| formula | space group | theory | remark | energy difference ΔE with respect to the R3c phase [meV/atom] |
|---|---|---|---|---|
| lithium tantalate | Cmcm | PBE | - | 146.7 |
| GaScO3 | P63/mmc | MACE-MPA-0 (machine-learned potential) | - | -38.52 |
| cubic sodium niobate | - | r2SCAN | doubtful: it includes the strain energy of another functional's geometry | 35.68 |
| AlBiO3 | R3m | r2SCAN | doubtful: it includes the strain energy of another functional's geometry | 3.75 |
| RuTiO3 | R-3 | PBE+U | - | 111.8 |
| paraelectric lithium niobate | R-3c | r2SCAN | doubtful: it includes the strain energy of another functional's geometry | 33.63 |